{"formula": "Cu3Sn (111)", "sg": "Pm-3m, no. 221", "case": "6.6 Å slab", "xc": "DFT-HSE06", "remark": "doubtful", "work function [eV]": 4.52}
{"formula": "Cu3Au-type TiIr3", "xc": "vdW-DF3-opt1", "calculated band gap Eg [eV]": 0.00}
{"formula": "V2Fe3Al", "case": "(101)-oriented film, around 11 Å thick, {310} surface in the parent cubic setting, substitutional Ni on the outermost Fe sites", "xc": "DFT-r2SCAN", "remark": "doubtful", "density of states N(E) averaged over approximately EF ± 0.2 eV [states/eV per atom]": 0.729, "spin polarization near the Fermi level [%]": -10.89, "largest on-site spin moment [μB]": 2.725}
{"formula": "PtPd3Ni4 (100)", "sg": "I4/mmm, no. 139", "case": "9.4 Å slab", "xc": "PET-OMat-S (machine-learned potential)", "surface energy γ [J/m²]": 1.84}
{"formula": "Mg3V2O8 (0001)", "sg": "R-3m, no. 166", "case": "9.1 Å slab", "xc": "HSEsol", "valence band maximum below the vacuum level [eV]": 8.07}
{"formula": "CaRhO3", "sg": "Cmcm, no. 63", "xc": "DFT-PBEsol", "formation energy from the elements [eV atom⁻¹]": -1.83}
{"formula": "zinc-blende BeSe", "sg": "F-43m", "case": "Au substituting for Be, 1 in 27", "xc": "DD-PBE0", "calculated maximum bandgap in the neighbourhood of the Fermi energy [eV]": 2.325, "largest on-site spin moment [μB]": 0.213, "expt.": "undoped BeSe (F-43m): band gap 4.2 eV"}
{"formula": "MgGeN2", "sg": "I-42d, no. 122", "xc": "revTPSS", "CBM effective mass [m_e]": 0.22}